near-interface Al_Zn plus H in an a-HfO2/a-InGaZn4O7 stack (2.3 Å from interface 1 on the amorphous InGaZn4O7 side) was studied in DFT-HSE06 (remark: one site in one model; not checked against measurements), where its binding energy (positive if bound) relative to interstitial H 5.8 Å into the amorphous InGaZn4O7, Fermi level at the VBM of amorphous InGaZn4O7 equals 0.17 eV, its E_bind (> 0 if bound) relative to interstitial H 5.8 Å into amorphous InGaZn4O7, EF at mid-gap (a-InGaZn4O7) equals 0.17 eV and its hydrogen binding energy with respect to interstitial H 5.8 Å into amorphous InGaZn4O7 (positive = bound), Fermi level at the conduction-band minimum of amorphous InGaZn4O7 equals 0.17 eV.